Simulation summary

Within PBEsol ΔSCF on r2SCAN+rVV10 geometries, a C atom (in a molecule with no bond to the surface; bonded to H, O and 2 C) of intact adsorbed iPrOH on low-cristobalite SiO2 (101) facet carrying trimethylsilyloxy groups at 2.4/nm² and OH at 2.4/nm² (coverage 0.61 per nm²) (remark: not checked against measurements; one of several forms of this termination) is found to have a core-level C 1s binding-energy shift (relative to C bonded to H, O and 2 C in gaseous iPrOH) of -0.98 eV.

An O atom (neighbours In at 2.13 Å (which has 5 O), In at 2.15 Å (6 O), In at 2.16 Å (6 O)) in amorphous InGaZnO4 with a low mass density of 5.24 g cm⁻³ (defect-free, quenched sample 2, 1 eV broadening, energy scale calibrated to ZnO's measured peak) was studied in r2SCAN with half a core hole (remark: such values missed their lab check; a learned potential made the glass), where its X-ray absorption onset E_onset at the O K edge (0.25 Mb criterion) equals 531.25 eV, its O K-edge absorption centroid position in the 528–548 eV window equals 538.29 eV, its location of the 1st of 3 maxima in the O K-edge absorption cross-section equals 533.4 eV, its energy position of oxygen K-edge XANES peak 2 of 3 equals 539.0 eV and its energy of the 3rd of 3 peaks in the O K-edge XAS spectrum equals 544.0 eV.